First-principles data

Compound, Symmetry, Case, Functional, Remark, Substitution energy E_sub [eV]
Zr2Ag, I4/mmm, "gold-for-silver substitution, 1 of 9 replaced", optB88-vdW, doubtful: it includes the strain energy of another functional's geometry, -0.97
Sc3ZrPd12, P4/mmm, "Ta substituting for Sc (site 2 of 2), 1 in 6", r2SCAN meta-GGA, -, 1.13
Ge5Si, R32, "Sn substituting for Si, 1 in 8", r2SCAN meta-GGA, -, 0.31
RbFeSe2, C2/c, "chlorine-for-selenium substitution, 1 of 16 replaced", GGA-PBEsol, doubtful, -0.47